SevenNet-l3i5 (machine-learned potential) gives Li2TiMoO6 in R-3 an atomic volume of 10.3 Å3/atom. SCAN gives a two-dimensional crystal of PbBi₂Se₄ (in-plane uniaxial ε = +2%, ⊥ shortest lattice translation) a harmonic mean of the directional hole effective masses of 0.788 m_e, an elastic strain energy of 2.234 meV per atom and a uniaxial membrane stress (negative in compression) of 1.642 N/m. PET-MAD-S 1.6+D3(BJ) (machine-learned potential) predicts that SnSiGe₂ in No. 156 (under uniaxial strain of -1.2% in the [11-20] direction) has an elastic strain energy of 0.992 meV per atom and a uniaxial normal stress (compression negative) of -1.072 GPa. r2SCAN meta-GGA gives NbTa3Si4 in Pmmm (at 20 GPa) an atomic volume of 14.3 Å3/atom.